Computed values

* cubic Sc4NO3 [Pm-3m]: vdW-DF-C09 VRH Poisson's ratio 0.225, v_L (polycrystal) 9.080 km s⁻¹, transverse elastic wave velocity in the polycrystal 5.412 km s⁻¹, Debye temperature from elastic constants 804.7 K
* rock-salt YN [Fm-3m]: r2SCAN VRH Poisson's ratio 0.198, v_L (polycrystal) 7.658 km s⁻¹, transverse elastic wave velocity in the polycrystal 4.700 km s⁻¹, Debye temperature from elastic constants 630.9 K
* cubic Zn3PdBa [Pm-3m]: r2SCAN VRH Poisson's ratio 0.321, v_L (polycrystal) 3.857 km s⁻¹, transverse elastic wave velocity in the polycrystal 1.981 km s⁻¹, Debye temperature from elastic constants 230.9 K
* cubic CdAgF3 [Pm-3m]: PBEsol VRH Poisson's ratio 0.418
* cubic Ag7Ni [Fm-3m]: MACE-MPA-0 (machine-learned potential) VRH Poisson's ratio 0.345, v_L (polycrystal) 3.675 km s⁻¹, transverse elastic wave velocity in the polycrystal 1.786 km s⁻¹, Debye temperature from elastic constants 231.5 K
* cubic InCr4Mo [F-43m], with the lattice vectors of MoCr4Al: r2SCAN VRH Poisson's ratio 0.321, v_L (polycrystal) 6.991 km s⁻¹, transverse elastic wave velocity in the polycrystal 3.589 km s⁻¹, Debye temperature from elastic constants 513.5 K
* Cs2SnF6 [Fm-3m]: PBEsol VRH Poisson's ratio 0.330, v_L (polycrystal) 2.276 km s⁻¹, transverse elastic wave velocity in the polycrystal 1.147 km s⁻¹, Debye temperature from elastic constants 138.7 K
* cubic WLuF6 [Fm-3m]: PBEsol VRH Poisson's ratio 0.382
* cubic AlNiTa6 [Pm-3]: HSEsol VRH Poisson's ratio 0.322, v_L (polycrystal) 4.665 km s⁻¹, transverse elastic wave velocity in the polycrystal 2.389 km s⁻¹, Debye temperature from elastic constants 313.4 K
* cubic AlHf7N2 [Fm-3m], with the lattice vectors of Ti7AlN2: HSE06 VRH Poisson's ratio 0.329, v_L (polycrystal) 5.962 km s⁻¹, transverse elastic wave velocity in the polycrystal 3.011 km s⁻¹, Debye temperature from elastic constants 417.2 K
* cubic Ir2La [Fd-3m]: PBEsol VRH Poisson's ratio 0.333, v_L (polycrystal) 4.330 km s⁻¹, transverse elastic wave velocity in the polycrystal 2.167 km s⁻¹, Debye temperature from elastic constants 273.2 K
* cubic NbRb2Br6 [Fm-3m]: PBEsol VRH Poisson's ratio 0.280, v_L (polycrystal) 2.330 km s⁻¹, transverse elastic wave velocity in the polycrystal 1.288 km s⁻¹, Debye temperature from elastic constants 135.2 K
* cubic NiP2 [Pa-3]: r2SCAN VRH Poisson's ratio 0.190, v_L (polycrystal) 8.005 km s⁻¹, transverse elastic wave velocity in the polycrystal 4.950 km s⁻¹, Debye temperature from elastic constants 684.5 K
* cubic BiPtS [P2_13]: BEEF-vdW VRH Poisson's ratio 0.350, v_L (polycrystal) 3.359 km s⁻¹, transverse elastic wave velocity in the polycrystal 1.612 km s⁻¹, Debye temperature from elastic constants 191.5 K
* LaHg2Tl [Fm-3m]: LDA VRH Poisson's ratio 0.403, v_L (polycrystal) 2.639 km s⁻¹, transverse elastic wave velocity in the polycrystal 1.065 km s⁻¹, Debye temperature from elastic constants 122.8 K
* cubic CdCu4Ti [F-43m]: HSE06 VRH Poisson's ratio 0.303, v_L (polycrystal) 4.924 km s⁻¹, transverse elastic wave velocity in the polycrystal 2.619 km s⁻¹, Debye temperature from elastic constants 362.6 K